Computed values

[r²SCAN] additional He atom in a-WN, mean across simulation cells, at the energetically most favorable site (remark: a learned potential made the glass): distance from He to the nearest host atom = 2.28 Å, coordination number of He = 13